Simulation summary

AlLa2Pd6 (R-3m) | r²SCAN | unscreened plasma energy of free electrons 4.20 eV | least unscreened plasma energy over polarisations 3.53 eV | lowest plasmon 9.82 eV | sunlight absorbed by an opaque piece 48 % | daylight through a 10 nm film 23 % | width of hyperbolic range 0.00 eV